[HSE] lanthanum molybdenum oxide La3MoO7 (space group Cmcm): ion-clamped dielectric constant = 4.61, index of refraction (n) = 2.15, refractive index anisotropy (Δn) = 0.017, normal-incidence reflectivity from ε∞ = 0.133, electronic polarizability = 21.6 Å³ per formula unit
[HSE] scandium zirconate (Sc4Zr3O12) (space group P1): ion-clamped dielectric constant = 4.27, index of refraction (n) = 2.07, refractive index anisotropy (Δn) = 0.031, normal-incidence reflectivity from ε∞ = 0.121, electronic polarizability = 27.8 Å³ per formula unit
[HSE] rubidium lithium bromide RbLiBr2 (space group Cmcm): ion-clamped dielectric constant = 2.62, index of refraction (n) = 1.62, refractive index anisotropy (Δn) = 0.004, normal-incidence reflectivity from ε∞ = 0.056, electronic polarizability = 10.3 Å³ per formula unit
[r²SCAN] titanium tin oxide Ti2Sn3O10 (space group Cmm2): ion-clamped dielectric constant = 5.03, ionic part of the relative permittivity = 83.7, index of refraction (n) = 2.24, refractive index anisotropy (Δn) = 0.161, normal-incidence reflectivity from ε∞ = 0.147, electronic polarizability = 23.5 Å³ per formula unit
[HSE] Ba2Ca2P2O (space group I4/mmm): ion-clamped dielectric constant = 6.64, index of refraction (n) = 2.58, refractive index anisotropy (Δn) = 0.195, normal-incidence reflectivity from ε∞ = 0.194, electronic polarizability = 27.7 Å³ per formula unit
[r2SCAN+U and HSE06] CuCrO2 (space group R-3m): ion-clamped dielectric constant = 5.64, ionic part of the relative permittivity = 2.85, index of refraction (n) = 2.37, refractive index anisotropy (Δn) = 0.269, normal-incidence reflectivity from ε∞ = 0.166, electronic polarizability = 6.32 Å³ per formula unit
[HSE] sodium manganese chloride Na2Mn3Cl8 (space group R-3m): ion-clamped dielectric constant = 2.76, index of refraction (n) = 1.66, refractive index anisotropy (Δn) = 0.077, normal-incidence reflectivity from ε∞ = 0.062, electronic polarizability = 27.8 Å³ per formula unit
[HSE] yttrium magnesium vanadium oxide Y2MgVO6 (space group P2_1/c): ion-clamped dielectric constant = 4.35, index of refraction (n) = 2.09, refractive index anisotropy (Δn) = 0.031, normal-incidence reflectivity from ε∞ = 0.124, electronic polarizability = 14.0 Å³ per formula unit